Compound; Symmetry; Method; Remark; Result
AuVNb; Cmmm, no. 65; PET-OMat-S (machine-learned potential); -; "Voigt–Reuss–Hill shear modulus 46.31 GPa; E_Hill 127.4 GPa; highest phonon frequency at q = 0 for the cell used in the calculation 246.6 cm^-1; Nb2Au–V2Au mixing energy (Fmmm endmembers as reference) 17.84 meV per atom; νH 0.376; polycrystalline P-wave velocity 4.501 km s⁻¹"
Co5Ta; Cmmm, no. 65; EAM (force field); -; "Voigt–Reuss–Hill shear modulus 72.65 GPa; E_Hill 194.1 GPa; νH 0.336; polycrystalline P-wave velocity 5.182 km s⁻¹; transverse acoustic velocity vT in polycrystalline form 2.575 km s⁻¹; Debye temperature (elastic) 375.6 K"
Ca5SrO6; C2/m, no. 12; rigid-ion Morse (force field); -; "Voigt–Reuss–Hill shear modulus 60.34 GPa; E_Hill 153.0 GPa; νH 0.268; polycrystalline P-wave velocity 7.116 km s⁻¹; transverse acoustic velocity vT in polycrystalline form 4.007 km s⁻¹; Debye temperature (elastic) 548.9 K"
Ag2Au2Ti5Zr3; Imm2, no. 44; EAM (force field); doubtful: it relaxed to a cell whose proportions differ from the given one's by over 8%; "Voigt–Reuss–Hill shear modulus 25.34 GPa; E_Hill 70.50 GPa; highest phonon frequency at q = 0 for the cell used in the calculation 241.2 cm^-1; Zr4AuAg–Ti4AuAg mixing energy (P4/mmm endmembers as reference) -37.75 meV per atom; νH 0.391; polycrystalline P-wave velocity 4.195 km s⁻¹"
SnZrPb2O6; R3, no. 146; MACE-MPA-0 (machine-learned potential); -; "Voigt–Reuss–Hill shear modulus 52.07 GPa; E_Hill 133.7 GPa; highest phonon frequency at q = 0 for the cell used in the calculation 699.8 cm^-1; PbSnO3–PbZrO3 mixing energy (R3c endmembers as reference) -8.539 meV per atom; νH 0.283; polycrystalline P-wave velocity 4.578 km s⁻¹"
Sn2AgYS4; P2/m, no. 10; MACE-MPA-0 (machine-learned potential); -; "Voigt–Reuss–Hill shear modulus 20.15 GPa; E_Hill 54.45 GPa; νH 0.351; polycrystalline P-wave velocity 4.201 km s⁻¹; transverse acoustic velocity vT in polycrystalline form 2.014 km s⁻¹; Debye temperature (elastic) 235.4 K"
MgAlNO; Pca21; DFT (PBEsol); -; "Voigt–Reuss–Hill shear modulus 75.25 GPa; E_Hill 194.0 GPa; νH 0.289"
Ni12Mn3Ta; P4/mmm, no. 123; MACE-MPA-0 (machine-learned potential); -; "Voigt–Reuss–Hill shear modulus 99.13 GPa; E_Hill 255.4 GPa; elastic modulus C11 290.9 GPa; elastic modulus C12 153.0 GPa; elastic modulus C13 156.5 GPa; elastic modulus C33 293.6 GPa"
PbTl2CaBr6; R3, no. 146; r2SCAN meta-GGA; -; "Voigt–Reuss–Hill shear modulus 5.90 GPa; E_Hill 16.21 GPa; elastic modulus C11 33.49 GPa; elastic modulus C12 23.01 GPa; elastic modulus C13 17.45 GPa; elastic modulus C33 20.76 GPa"
PdCs2TeSe; Pmc2_1, no. 26; HISS; -; "Voigt–Reuss–Hill shear modulus 6.42 GPa; E_Hill 17.73 GPa; highest phonon frequency at q = 0 for the cell used in the calculation 228.4 cm^-1; νH 0.380; polycrystalline P-wave velocity 2.470 km s⁻¹; transverse acoustic velocity vT in polycrystalline form 1.085 km s⁻¹"
Sc2I3; C2/m; rVV10; -; "Voigt–Reuss–Hill shear modulus 11.14 GPa; E_Hill 28.26 GPa; νH 0.269"
Cu4Sc3Si2; P-62m, no. 189; MACE-MPA-0 (machine-learned potential); -; "Voigt–Reuss–Hill shear modulus 58.41 GPa; E_Hill 147.7 GPa; elastic modulus C11 170.3 GPa; elastic modulus C12 58.73 GPa; elastic modulus C13 79.11 GPa; elastic modulus C33 168.4 GPa"
Fe7Mn; I4/mmm, no. 139; MEAM (force field); -; "Voigt–Reuss–Hill shear modulus 83.45 GPa; E_Hill 214.2 GPa; elastic modulus C11 294.3 GPa; elastic modulus C12 68.41 GPa; elastic modulus C13 130.5 GPa; elastic modulus C33 235.0 GPa"
ZnLaSi; P6_3/mmc, no. 194; SevenNet-l3i5 (machine-learned potential); -; "Voigt–Reuss–Hill shear modulus 30.20 GPa; E_Hill 79.27 GPa; elastic modulus C11 122.5 GPa; elastic modulus C12 53.83 GPa; elastic modulus C13 52.49 GPa; elastic modulus C33 83.95 GPa"
GaNa3H6; Fm-3m, no. 225; DFT (PBEsol); -; "Voigt–Reuss–Hill shear modulus 8.28 GPa; E_Hill 22.82 GPa; elastic modulus C11 45.12 GPa; elastic modulus C12 24.37 GPa; elastic modulus C44 7.11 GPa; highest phonon frequency at q = 0 for the cell used in the calculation 1640 cm^-1"
Zr4Se3S; C2, no. 5; SevenNet-0+D3(BJ) (machine-learned potential); -; "Voigt–Reuss–Hill shear modulus 39.94 GPa; E_Hill 108.2 GPa; highest phonon frequency at q = 0 for the cell used in the calculation 285.0 cm^-1; ZrS–ZrSe mixing energy (I41md endmembers as reference) 3.833 meV per atom; νH 0.354; polycrystalline P-wave velocity 5.083 km s⁻¹"
Al6Ag; I4/mmm, no. 139; MACE-MPA-0 (machine-learned potential); -; "Voigt–Reuss–Hill shear modulus 24.76 GPa; E_Hill 67.73 GPa; elastic modulus C11 122.1 GPa; elastic modulus C12 68.26 GPa; elastic modulus C13 67.29 GPa; elastic modulus C33 118.5 GPa"
Zn3Pd2PtZr3; P-62m, no. 189; PET-OMat-S (machine-learned potential); -; "Voigt–Reuss–Hill shear modulus 40.03 GPa; E_Hill 108.7 GPa; elastic modulus C11 186.4 GPa; elastic modulus C12 106.0 GPa; elastic modulus C13 105.3 GPa; elastic modulus C33 147.9 GPa"
La2Zn2AlIn; Cm; MACE-MPA-0 (machine-learned potential); -; "Voigt–Reuss–Hill shear modulus 30.42 GPa; E_Hill 76.99 GPa; LaZnAl–LaZnIn mixing energy (C2/m endmembers as reference) 3.283 meV per atom; νH 0.265; polycrystalline P-wave velocity 3.923 km s⁻¹; transverse acoustic velocity vT in polycrystalline form 2.217 km s⁻¹"
NiPdCo3; Cmcm, no. 63; EAM (force field); -; "Voigt–Reuss–Hill shear modulus 54.43 GPa; E_Hill 147.5 GPa; νH 0.355; polycrystalline P-wave velocity 5.055 km s⁻¹; transverse acoustic velocity vT in polycrystalline form 2.397 km s⁻¹; Debye temperature (elastic) 350.8 K"
HfSi2O6; C2/c, no. 15; DFT (PBEsol); -; "Voigt–Reuss–Hill shear modulus 56.72 GPa; E_Hill 142.7 GPa; νH 0.258"
Zn3CuHf4; P4/mmm, no. 123; PET-OMAD-S (machine-learned potential); -; "Voigt–Reuss–Hill shear modulus 37.64 GPa; E_Hill 102.2 GPa; elastic modulus C11 141.1 GPa; elastic modulus C12 108.8 GPa; elastic modulus C13 111.4 GPa; elastic modulus C33 135.6 GPa"
Al3Pd2Sc3Si; P-62m, no. 189; PET-MAD-S 1.6 (machine-learned potential); -; "Voigt–Reuss–Hill shear modulus 46.19 GPa; E_Hill 119.8 GPa; elastic modulus C11 169.8 GPa; elastic modulus C12 56.57 GPa; elastic modulus C13 82.98 GPa; elastic modulus C33 109.2 GPa"
Sr3TiAl2O9; P-3m1; MACE-MPA-0 (machine-learned potential); -; "Voigt–Reuss–Hill shear modulus 76.93 GPa; E_Hill 198.4 GPa; elastic modulus C11 259.9 GPa; elastic modulus C12 107.0 GPa; elastic modulus C13 106.8 GPa; elastic modulus C33 254.7 GPa"